DFT results

Co2Sn3(0001) (P63/mmc, no. 194), t_film = 18.9 Å by DFT-HSE06 (remark: doubtful: it includes the strain energy of another functional's geometry) -> specific surface energy 0.87 J/m^2
AgBS2 (C2/c), (001) surface, 9.2 Å film by DFT (LDA) -> ionization potential 6.04 eV
PtNi2Si4(11-20) (R-3m, no. 166), t_film = 9.2 Å by DFT (LDA) (remark: doubtful) -> density of states within about 0.2 eV of the Fermi energy 0.281 states/eV per atom
L12 Pt3In (Pm-3m), (111) surface, 9.2 Å film by DFT-r2SCAN -> average distance from each atom to its closest neighbor 2.789 Å, height difference between the highest and lowest nuclei in the film 7.323 Å, minimum interatomic distance 2.780 Å
Sc3PdGa2, (101) thin film, approximately 9 Å thick, {310} in cubic notation, with aluminum replacing the outermost gallium by DFT-HSE06 -> E_vac − EF 3.51 eV
Cs2GeBr5I (I4mm, no. 107) by DFT-HSE06 -> formation energy from the elements -1.22 eV atom⁻¹
NaAgC2N2 (R-3m), Hg substituting for Ag, 1 in 4 by DFT-r2SCAN -> cell length a 3.559 Å, lattice parameter c 27.42 Å, volumetric strain based on volume per atom -2.917 %
CsSnFBr2(010) (P21/m, no. 11), t_film = 10.9 Å by optB88-vdW (remark: doubtful: it includes the strain energy of another functional's geometry) -> specific surface energy 0.38 J/m^2
ZrPdAg(11-20) (P63/mmc, no. 194), t_film = 7.1 Å by EAM (force field) -> specific surface energy 1.37 J/m^2
LaIr2Al3 (P6/mmm, no. 191), Y_La center, 1 in every 6 substituted by optB88-vdW -> density of states within about 0.4 eV of the Fermi energy 0.560 states/eV per atom
HfZr2 (P6/mmm), (10-10) surface, 8.6 Å film by rMS-RPBEl -> computed band gap Eg 0.00 eV [expt.: bulk HfZr2 (phase not stated): band gap = 0 eV (a metal, no gap)]
ScAl2Si (I-4m2), Pb substituting for Si, 20% Pb by r2SCAN+SOC -> density of states within about 0.4 eV of the Fermi energy 0.347 states/eV per atom
BaTaRhO6 (P312), (11-20) surface, 5.3 Å film by DFT (LDA) -> electron affinity 5.57 eV
IrRh3 (Pm-3m, no. 221) by PET-MAD-S 1.6 (machine-learned potential) -> volume 13.8 Å^3/atom
Cd4ZnHgSe5Te (Cm) by PET-MAD-S 1.6 (machine-learned potential) -> GH 15.52 GPa, isotropic Young's modulus in the Voigt–Reuss–Hill (VRH) scheme 41.93 GPa, frequency of the highest optical mode at Γ in the computed cell 201.4 cm^-1, excess enthalpy over a mechanical mixture of Cm Cd4Zn2Se5Te and Cm Cd4Hg2Se5Te 4.219 meV/atom, Voigt-Reuss-Hill Poisson ratio ν_VRH 0.350, longitudinal acoustic velocity (polycrystalline average) 3.371 km/s
Sc8C3Se4O (R-3m) by DFT-PBEsol -> density of states within about 0.4 eV of the Fermi energy 0.279 states/eV per atom